Calculated properties

| Formula | Space group | Case | Theory | Remark | Result |
|---|---|---|---|---|---|
| In4NPAs2 | Pm | - | r²SCAN+SOC | - | calculated gap between filled and empty levels 0.000 eV |
| Ta2TiSi2C5 | P3m1 | B substituting for C (next to 4 Si), 1 in 15 | TM | doubtful: it includes the strain energy of another functional's geometry | substitution energy 0.8 eV |
| La2Ir | P-3m1, no. 164 | neutral interstitial H, 27-atom cell, La-rich | GGA-PBEsol | - | defect formation energy -0.7 eV |
| Cs2MgBr3Cl | Immm, no. 71 | - | revPBE0 | - | shear modulus (Hill average) 6.76 GPa; Young's modulus (Hill average) 17.17 GPa; highest zone-centre vibration of the computed cell 220.2 cm⁻¹; energy of mixing from Cs2MgCl4 and Cs2MgBr4 in the I4/mmm structure -2.505 meV/atom; Poisson's ratio (Hill average) 0.270; longitudinal speed of sound in a polycrystal 2.458 km/s |
| Y6NiI10 | P-1, no. 2 | Te incorporated on the I sublattice (site 2 of 5), 5% Te | N12 | - | calculated gap between filled and empty levels 0.000 eV |
| BaZnSi | P63/mmc, no. 194 | Ga incorporated on the Si sublattice, 25% Ga | LDA | - | density of states within about 0.4 eV of the Fermi level 0.555 states/eV per atom |
| Ni3Te2Se4 | C2/m, no. 12 | (1 1 0) surface, 3.6 Å film | r²SCAN | - | mean distance to the nearest neighbour 2.311 Å; distance between the film's outermost nuclei 2.525 Å; shortest distance between two atoms 2.243 Å |
| ordered Ta0.875Nb0.125C | R-3m, no. 166 | Cl incorporated on the C sublattice (site 1 of 4), 4.17% Cl | r²SCAN | - | density of states within about 0.4 eV of the Fermi level 0.306 states/eV per atom |